1. tetragonal CaHfP (P4/nmm): PBEsol lowest zone-centre optic mode frequency (negative when imaginary) 134.6 cm-1, basal-plane ρe-ph at 300 K 15.16 uOhm cm, phonon resistivity ρph parallel to c at T = 300 K 138.1 uOhm cm, dimensionless electron–phonon coupling λel-ph 0.200, electronic MFP λe (T = 300 K) 14.04 nm
2. cubic ZrCr2Mn (F-43m), keeping the TiCr2Mn lattice: r2SCAN (remark: doubtful) lowest zone-centre optic mode frequency (negative when imaginary) 297.7 cm-1
3. TaNb3CN (Cm): PBEsol lowest zone-centre optic mode frequency (negative when imaginary) 136.7 cm-1
4. orthorhombic RbKPdBr4 (Pmmm): LDA lowest zone-centre optic mode frequency (negative when imaginary) 60.36 cm-1